Calculated properties

When gaseous Ir(chd) (name: (1,3-cyclohexadiene)iridium) is calculated with ωB97X-D3(BJ), the zero-point energy is 3.411 eV.